First-principles data

[PBEsol ΔSCF on r2SCAN+rVV10 geometries] SiO2(101) (α-cristobalite, 4.9 Si–CH3 nm⁻²), surface C atom (bonded to 3 H, and to O of the adsorbate; 0.9 Å above the adsorbate-free surface's top heavy atom) beside reacted O2 (turned into CH3O2 (with CH3 from the slab, on Si)), coverage = 0.61/nm2 (remark: its lab check passed, but had no case like this; other products may be lower): core-level C 1s binding energy (from the vacuum level of the adsorbate-free surface, calibrated to one measured line) = 291.43 eV